## B2NP (space group Pmm2), at 1 GPa
HSE06@PBE results
calculated Eg (direct): 2.227 eV

## GeSi5C6 (space group P3m1)
HSE06@PBE results
calculated Eg (direct): 4.128 eV

## Mg6S4TeSe (space group P3)
PBE0@PBE results
calculated Eg (direct): 4.333 eV

## SrS (space group Fm-3m), on the lattice of SrSe
PBE0@PBE results
calculated Eg (direct): 4.685 eV
expt.: unstrained SrS (NaCl type, Fm-3m): smallest direct gap = 4.83 eV (single crystal, 2 K, direct gap at X point)

## HfSn2SSe5, two-dimensional (2D) nanosheet, +1% uniaxial strain along a shortest lattice vector, other dimensions held
HSE06@PBE results
calculated Eg (direct): 1.490 eV

## barium zirconium titanium oxide Ba3ZrTi2O9 (space group P4mm)
HSE06 results
calculated Eg (direct): 3.396 eV

## AlBNSb (space group P-6m2), on the lattice of AlBNAs
rVV10 results
remark: doubtful: it relaxed to a cell whose proportions differ from the given one's by over 8%
calculated Eg (direct): 0.340 eV

## cubic LaAlO3 (space group Pm-3m), +1.6% uniaxial strain along [111]
GW (G₀W₀@PBE) results
calculated Eg (direct): 4.882 eV
expt.: unstrained LaAlO3 (perovskite, R-3c): band gap = 5.6 eV

## calcium titanate (space group Amm2)
GW (G₀W₀@PBE) results
calculated Eg (direct): 4.762 eV
expt.: CaTiO3 (orthorhombic perovskite, Pnma): smallest direct gap = 3.5 eV (Gamma-Gamma, approximate)

## Pb2SnZrS2O4 (space group I4/m)
HSE06@PBE results
calculated Eg (direct): 1.669 eV

## barium zirconium titanium oxide Ba2ZrTiO6 (space group P4mm)
PBEsol results
calculated Eg (direct): 2.310 eV

## GeSi3 (space group P3m1), +1% biaxial strain in the (10-10) plane
PBE results
calculated Eg (direct): 0.559 eV